{"formula": "ScZrPd6", "sg": "P4/mmm", "xc": "PET-OMat-S (machine-learned potential)", "formation energy [eV/atom]": -0.9}
{"formula": "Si4Se7S", "sg": "P3m1", "xc": "HSE06+D3", "highest zone-centre vibration of the computed cell [cm⁻¹]": 502.8, "energy of mixing from SiS2 and SiSe2 in the P-3m1 structure [meV/atom]": 7.366}